| compound | case | method | remark | result |
|---|---|---|---|---|
| HI adsorbed on Mo(110) already carrying 2.7 CH2CHCH2 adsorbates per square nanometre | lateral cell area: 1.12 nm² | optB88-vdW//rev-vdW-DF2 | the same calculation in rev-vdW-DF2 missed its lab check on clean surfaces | adsorption energy E_ads (negative = bound) -0.81 eV |
| RuF5 on B-precovered Ru(0001) (23.6 B/nm²) | lateral cell area: 1.02 nm² | rev-vdW-DF2 | this method missed its lab check on clean surfaces; the surface itself rearranges; the layer rearranges into a higher form than its reference, and a lower one may exist; an adsorbed state may be short-lived; it may split as it lands; the layer has a lower arrangement that the search missed; the search may have missed a lower arrangement of the layer | adsorption energy E_ads (negative = bound) -5.33 eV; adsorption energy penalty vs. the clean surface (positive = weaker binding) -0.90 eV |